DFT results

According to DFT-PBE, HfNbTi2O8 in Pmmm (+1% biaxial strain in the (100) plane) (remark: doubtful) has a density of states within about 0.4 eV of the Fermi energy of 0.319 states/eV per atom and a spin polarisation of the electronic states near the Fermi level of 19.14 %.

According to DFT-PBE, ZrGeH₂ in Pmm2 has a mass density of 5.329 g/cm^3, a nearest-neighbor distance averaged over all atoms of 1.931 Å, a lattice parameter along the a axis of 3.243 Å, a b of 3.506 Å, a c-axis lattice parameter of 13.64 Å and an average of the 4 shortest interatomic distances from the Ge site of 2.084 Å.

According to DFT-PBEsol, M'-type lutetium tantalate has a structural energy difference relative to the P-4m2 form of -168.1 meV/atom.

At the DFT-PBE level, NbAl5 in P6322 (-1.6% uniaxial strain along [0001]) shows a lattice parameter along the a axis of 5.038 Å, a c-axis lattice parameter of 8.905 Å, a mass density of 3.865 g/cm^3, a nearest-neighbor distance averaged over all atoms of 2.785 Å, a shortest Al nearest-neighbour distance of 2.781 Å and a largest Al–ligand distance in the first coordination shell of 2.954 Å.

According to WC, LaBiFe2O6 in R32 (spins ferromagnetic) (remark: doubtful: it includes the strain energy of another functional's geometry) has an enthalpy of formation of -1.85 eV atom⁻¹.

According to GFN1-xTB (tight binding), tungsten in Im-3m has a speed of sound (longitudinal, polycrystalline) of 5.163 km/s, a polycrystalline transverse sound velocity of 2.833 km/s and a Debye temperature (elastic) of 365.1 K. When it is measured, the longitudinal speed of sound is 5.22 km/s (ultrasonic), the transverse speed of sound is 2.883 km/s (298 K, quasi-isotropic) and the Debye temperature is 405 K.

According to DFT-PBEsol, cubic perovskite BaMoO₃ in Pm-3m (biaxial ε_∥ = +3%, (110) plane) has a mass density of 6.997 g/cm^3, a nearest-neighbor distance averaged over all atoms of 2.173 Å, a shortest Mo nearest-neighbour distance of 2.011 Å, a largest Mo–ligand distance in the first coordination shell of 2.066 Å and a lattice strain perpendicular to the (110) planes of -2.508 %. When unstrained BaMoO3 (perovskite type, Pm-3m) is measured, the density is 7.079 g/cm³ (X-ray cell volume).

According to SevenNet-0 (machine-learned potential), In2HfTiSi2 in P-3m1 (remark: without LO-TO splitting) has a highest phonon wavenumber at q = 0 (without LO–TO splitting) of 221 cm⁻¹.

According to DFT-PBEsol, lanthanum manganese titanium oxide (La₂MnTi₃O₁₀) in I-4m2 has a conduction-band effective mass of 0.58 m0.

According to DFT-PBEsol, ordered ZnS₀.₆Se₀.₄ in R3m has a V/N of 20.4 Å3/atom.

According to DFT (LDA), black arsenic (uniaxial [001] strain of +3%) has a density of states within about 0.2 eV of the Fermi energy of 0.087 states/eV per atom, an elastic strain energy of 1.720 meV/atom and a tension-positive uniaxial stress of 0.815 GPa.

According to DFT-PBE, yttrium scandium aluminum nitride (Y₂Sc₂Al₃N₇) in R-3m (shear strain of +3.6% between the [1-100] and [0001] directions) has a theoretical lowest direct band-gap energy E_dir of 1.178 eV.

According to PBE+D3(BJ), In2SeS in P-6m2 has a V/N of 27.8 Å3/atom.

At the DFT (r2SCAN) level, MgSnN2 in R3m shows a min. optical phonon freq. at Γ (imag. as negative) of 125.5 cm⁻¹.

According to DFT-PBE, Sm₂Co₃Zn₉ intermetallic in Cmcm has an enthalpy of formation of -0.17 eV atom⁻¹.

At the DFT-PBEsol level, hafnium tin oxide (HfSnO₄) in P-42₁m shows an enthalpy of formation of -2.67 eV atom⁻¹.

According to DFT (r2SCAN), ScGaGeSiO₇ in P1 (biaxial ε_∥ = -1%, (001) plane) has a conduction-band effective mass of 0.48 m0.

According to DFT (r2SCAN), platinum rhenium sulfide (PtReS₄) in P2/m has a density of states within about 0.2 eV of the Fermi energy of 0.514 states/eV per atom.

According to SevenNet-0 (machine-learned potential), zinc zirconate in R3c (remark: without LO-TO splitting) has a highest phonon wavenumber at q = 0 (without LO–TO splitting) of 698 cm⁻¹.

At the PET-OMAD-S (machine-learned potential) level, Na₄CuTl₃ intermetallic in P-4m2 shows a V/N of 23.3 Å3/atom.

According to DFT-PBEsol, a freestanding sheet of NbSeSBr₂ has an ionization potential (IP) of 5.23 eV.

According to MACE-MPA-0 (machine-learned potential), chromium iron arsenide (CrFeAs₂) in Pmc2₁ has a V/N of 14.3 Å3/atom.

According to PET-OMat-S (machine-learned potential), tantalum tungsten selenide (TaWSe₈) in P422 (remark: without LO-TO splitting) has a highest phonon wavenumber at q = 0 (without LO–TO splitting) of 223 cm⁻¹.

At the SCAN level, NbMo₃ intermetallic in Cmmm shows a density of states within about 0.2 eV of the Fermi energy of 0.472 states/eV per atom and an average electron speed at the Fermi level of 7.466 10⁵ m/s.